Calculated properties

According to hybrid DFT (HSE06), trigonal La4O5Te (space group P-3m1) has a high-frequency dielectric constant of 5.03, a frequency of the lowest Γ-point optical mode of 59 1/cm and a frequency of the highest optical mode at the Γ point (LO–TO splitting included) of 528 1/cm.
At the DFT (r2SCAN) level, trigonal Sr5Ta4O15 (space group P-3c1) shows a high-frequency dielectric constant of 4.20, a frequency of the lowest Γ-point optical mode of 38 1/cm, a frequency of the highest optical mode at the Γ point (LO–TO splitting included) of 876 1/cm and a mean polar phonon frequency of 119 1/cm.
At the DFT (r2SCAN) level, orthorhombic CsGaO2 (space group Ima2) shows a high-frequency dielectric constant of 3.31, a frequency of the lowest Γ-point optical mode of -56 1/cm and a frequency of the highest optical mode at the Γ point (LO–TO splitting included) of 832 1/cm.
At the DFT (r2SCAN) level, Hg2Ta2O7 (space group Fd-3m) shows a high-frequency dielectric constant of 6.19, a frequency of the lowest Γ-point optical mode of 43 1/cm, a frequency of the highest optical mode at the Γ point (LO–TO splitting included) of 904 1/cm and a mean polar phonon frequency of 89 1/cm.
At the DFT (r2SCAN) level, orthorhombic BeSiF6 (space group Imm2) shows a high-frequency dielectric constant of 1.85, a frequency of the lowest Γ-point optical mode of -65 1/cm and a frequency of the highest optical mode at the Γ point (LO–TO splitting included) of 968 1/cm.
According to DFT (r2SCAN), tetragonal ScIn2P3S12 (space group I-4) has a high-frequency dielectric constant of 5.39.
According to DFT (r2SCAN), monoclinic Na3MoN3 (space group Cc) has a high-frequency dielectric constant of 4.60, a wavenumber of the softest optical phonon of 57 1/cm, a frequency of the highest optical mode at the Γ point (LO–TO splitting included) of 954 1/cm and a wavenumber span over which the real part of the dielectric function ε1 is negative, within 770 to 1250 cm⁻¹ of 47 1/cm.
At the hybrid DFT (HSE06) level, tetragonal Tl2ZnF4 (space group I4/mmm) shows a high-frequency dielectric constant of 3.11, a frequency of the lowest Γ-point optical mode of 27 1/cm and a frequency of the highest optical mode at the Γ point (LO–TO splitting included) of 413 1/cm.
According to DFT (PBEsol), orthorhombic AcF3 (space group Pmmn) has a high-frequency dielectric constant of 3.05, a frequency of the lowest Γ-point optical mode of 93 1/cm, a frequency of the highest optical mode at the Γ point (LO–TO splitting included) of 437 1/cm, a wavenumber span over which the real part of the dielectric function ε1 is negative, within 30 to 330 cm⁻¹ of 144 1/cm and a wavenumber of the lowest infrared-active vibration of 124 1/cm.
According to DFT (r2SCAN), orthorhombic K2Se3 (space group Cmc21) has a high-frequency dielectric constant of 5.75.
At the DFT (r2SCAN) level, AgNbCl6 (space group R-3) shows a high-frequency dielectric constant of 5.43.
At the DFT (r2SCAN) level, cubic KAsF6 (space group F-43m) shows a high-frequency dielectric constant of 1.80.
According to DFT (r2SCAN), triclinic Sr2ZrSi3O10 (space group P-1) has a high-frequency dielectric constant of 3.29, a frequency of the lowest Γ-point optical mode of 76 1/cm, a frequency of the highest optical mode at the Γ point (LO–TO splitting included) of 1038 1/cm and a mean polar phonon frequency of 185 1/cm.
According to DFT (r2SCAN), triclinic ordered Mg0.5Zn0.5Se2C2N2 (space group P1) has a high-frequency dielectric constant of 3.12, a frequency of the lowest Γ-point optical mode of 32 1/cm and a frequency of the highest optical mode at the Γ point (LO–TO splitting included) of 2203 1/cm.
According to DFT (PBEsol), triclinic Er5Sc11O24 (space group P-1) has a high-frequency dielectric constant of 4.47, a frequency of the lowest Γ-point optical mode of 86 1/cm, a frequency of the highest optical mode at the Γ point (LO–TO splitting included) of 682 1/cm and a mean polar phonon frequency of 303 1/cm.
At the DFT (r2SCAN) level, trigonal Pb2SeI2 (space group P-3m1) shows a high-frequency dielectric constant of 7.90.
According to DFT (r2SCAN), Ca2AuAs (space group Fm-3m) has a high-frequency dielectric constant of 27.42, a frequency of the lowest Γ-point optical mode of 68 1/cm and a frequency of the highest optical mode at the Γ point (LO–TO splitting included) of 192 1/cm.
According to DFT (r2SCAN), cubic BAsO3 (space group P213) has a high-frequency dielectric constant of 2.11, a frequency of the lowest Γ-point optical mode of 45 1/cm and a frequency of the highest optical mode at the Γ point (LO–TO splitting included) of 1396 1/cm.
At the DFT (r2SCAN) level, Tl2CdTe2 (space group Cmc21) shows a high-frequency dielectric constant of 10.67.
At the DFT (r2SCAN) level, cubic K2MgBeF6 (space group Fm-3m) shows a high-frequency dielectric constant of 2.14, a wavenumber of the softest optical phonon of 162 1/cm, a frequency of the highest optical mode at the Γ point (LO–TO splitting included) of 567 1/cm and an inverse effective dielectric constant (1/ε∞ − 1/ε_0) of 0.385.
At the DFT (r2SCAN) level, cubic Na2TlAs (space group Fm-3m) shows a high-frequency dielectric constant of 28.88, a wavenumber of the softest optical phonon of -11 1/cm, a frequency of the highest optical mode at the Γ point (LO–TO splitting included) of 174 1/cm, an average Born effective charge of Tl of 3.47 e and a largest principal refractive index of 5.37.
At the DFT (r2SCAN) level, orthorhombic BaBiAuO2 (space group Cmcm) shows a high-frequency dielectric constant of 6.14, a frequency of the lowest Γ-point optical mode of 30 1/cm and a frequency of the highest optical mode at the Γ point (LO–TO splitting included) of 558 1/cm.
At the DFT (r2SCAN) level, tetragonal MgIn2SiP4 (space group I-42m) shows a high-frequency dielectric constant of 8.62, a frequency of the lowest Γ-point optical mode of 84 1/cm and a frequency of the highest optical mode at the Γ point (LO–TO splitting included) of 481 1/cm.
At the DFT (r2SCAN) level, tetragonal CuBe2AlTe4 (space group I-4) shows a high-frequency dielectric constant of 7.63.
According to DFT (r2SCAN), CsLa(SeO4)2 (space group P21/c) has a high-frequency dielectric constant of 2.84, a frequency of the lowest Γ-point optical mode of 34 1/cm and a frequency of the highest optical mode at the Γ point (LO–TO splitting included) of 926 1/cm.
At the DFT (r2SCAN) level, cubic CsK2Sb shows a high-frequency dielectric constant of 6.09.
According to DFT-LDA, PbI2 (space group P-3m1) has a high-frequency dielectric constant of 7.02, a frequency of the lowest Γ-point optical mode of 66 1/cm and a frequency of the highest optical mode at the Γ point (LO–TO splitting included) of 126 1/cm. When it is measured, the electronic permittivity is 5.9 (along c, infrared reflectivity).
According to DFT (r2SCAN), orthorhombic ordered K0.5Na0.5ZnP (space group Pmma) has a high-frequency dielectric constant of 7.33.
At the DFT (r2SCAN) level, orthorhombic Cs2PdAs2 (space group Cmcm) shows a high-frequency dielectric constant of 7.00.
According to DFT (r2SCAN), BaSrNBr (space group R-3m) has a high-frequency dielectric constant of 4.85.
According to DFT (r2SCAN), trigonal CaBe2P2 (space group P-3m1) has a high-frequency dielectric constant of 8.62.
According to DFT (r2SCAN), rhombohedral ScHO (space group R-3m) has a high-frequency dielectric constant of 5.38, a wavenumber of the softest optical phonon of 176 1/cm, a frequency of the highest optical mode at the Γ point (LO–TO splitting included) of 1338 1/cm, a largest principal refractive index of 2.35 and a largest principal Born effective charge of Sc of 4.04 e.